- Rh2GeSb (space group Pmn21): DFT (r2SCAN) unscreened intraband plasma energy 3.62 eV, minimum unscreened ħω_p over polarizations 2.62 eV, energy of the lowest-lying plasmon 19.40 eV, total solar absorptance of an opaque surface 50 %, daylight transmittance of a 10 nm film 21 %, hyperbolic spectral bandwidth Δ(ħω) 0.11 eV
- Sr2LaFe2O7 (space group I4/mmm): r²SCAN+U Fermi-level DOS projected onto Sr 4d orbitals (per eV per Sr atom) 0.004, Fermi-level DOS projected onto La 5d orbitals (per eV per La atom) 0.001, Fermi-level DOS projected onto La 4f orbitals (per eV per La atom) 0.002, Fermi-level DOS projected onto Fe 3d orbitals (per eV per Fe atom) 0.11, Fermi-level DOS projected onto O 2p orbitals (per eV per O atom) 0.093
- CuRuTaO6 (space group P42nm): r²SCAN shifted to the HSE06 gap n_⊥c (λ = 589 nm) 2.13, real part of the refractive index for E ∥ c at 589 nm 1.40
- BaMgGe (space group P63/mmc): r²SCAN+SOC spin-orbit splitting energy Δ_0 of the valence band 0.19 eV, spin splitting ΔE_VB 0.00 meV, linear-in-k valence-band spin-splitting parameter 0.00 eV Å, spin splitting of the conduction band 0.00 meV, conduction-band spin-splitting coefficient α 0.00 eV Å
- EuRu2Si2 (space group I4/mmm): DFT (r2SCAN) NN Ru–Si separation 2.37 Å, NN Eu–Ru separation 3.23 Å
- LiTl2MoF6 (space group Fm-3m): hybrid DFT (HSE06) calculated energy gap 3.5 eV
- ammonium tetrafluorogallate (space group I4/mcm): r²SCAN+rVV10 shifted to the HSE06 gap long-wavelength refractive index 1.45, high-frequency dielectric constant 2.10, n(589 nm) 1.46, long-wavelength Δn 0.001, Δn at 589 nm 0.001, V-number 99
- ScTiFe4 (space group F-43m): r²SCAN+SOC spin magnetisation 0.95 T
- LaRuAl (space group Pnma): DFT (r2SCAN) DOS(E_F) 0.63 per eV per atom
- Li2Y2USe6 (space group C2/m): r²SCAN+rVV10 splitting between the top valence band and the next same-spin band 0.01 eV
- BaLaPt (space group P-3m1): r²SCAN+rVV10 average volume per atom 41 A^3/atom
- V3FeGa2 (space group Cmmm): DFT (r2SCAN) resistivity–mean free path product along the worst axis 36.4 ×10⁻¹⁶ Ω m²
- TlCuPaTe4 (space group P21/m): r²SCAN+rVV10 average net Bader charge per Tl atom 0.53 e, average net Bader charge per Cu atom 0.13 e, average net Bader charge per Pa atom 1.84 e, average net Bader charge per Te atom -0.62 e
- Cs2TlRuI6 (space group R-3): hybrid DFT (HSE06) calculated smallest direct gap 1.78 eV
- C12H12O2S (space group P1): r²SCAN+rVV10 energy separation between the two highest valence bands 0.02 eV
- Fe2V3Sb(PO4)6 (space group P1), 121Sb Mössbauer spectrum: DFT (r2SCAN) Sb Mössbauer shift δ (w.r.t. InSb) 9.40 mm/s, antimony nuclear quadrupole coupling e²Qq -1.00 mm/s, EFG tensor eigenvalue V_zz for Sb 2.29 ×10²¹ V/m², EFG asymmetry (Sb) 0.66